{"compound": "AgCdVO4", "space_group": "P-421m", "method": "TASK", "calculated excess of the least direct gap over the band gap in TASK [eV]": 0.12}
{"compound": "monoclinic GeSiON2", "space_group": "No. 8", "method": "TASK", "calculated excess of the least direct gap over the band gap in TASK [eV]": 0.00}
{"compound": "trigonal GaLiF3", "space_group": "No. 162", "method": "TASK", "calculated excess of the least direct gap over the band gap in TASK [eV]": 0.00}
{"compound": "orthorhombic Na2O2", "space_group": "No. 71", "method": "TASK", "calculated excess of the least direct gap over the band gap in TASK [eV]": 0.24}
{"compound": "Li3MgCd2P3", "space_group": "Imm2", "method": "TASK", "calculated excess of the least direct gap over the band gap in TASK [eV]": 0.21}
{"compound": "trigonal Cd2LiBrCl4", "space_group": "No. 156", "method": "TASK", "calculated excess of the least direct gap over the band gap in TASK [eV]": 0.10}
{"compound": "orthorhombic LiSH", "space_group": "No. 40", "method": "TASK", "calculated excess of the least direct gap over the band gap in TASK [eV]": 0.00}
{"compound": "monoclinic Mo2BeO7", "space_group": "No. 5", "method": "TASK", "calculated excess of the least direct gap over the band gap in TASK [eV]": 0.60}
{"compound": "defect chalcopyrite Ga2HgS4", "method": "TASK", "calculated excess of the least direct gap over the band gap in TASK [eV]": 0.00}
{"compound": "LiCd2Cl5", "space_group": "P3m1", "method": "TASK", "calculated excess of the least direct gap over the band gap in TASK [eV]": 0.16}
{"compound": "P2O5", "space_group": "Fdd2", "method": "TASK", "calculated excess of the least direct gap over the band gap in TASK [eV]": 0.00}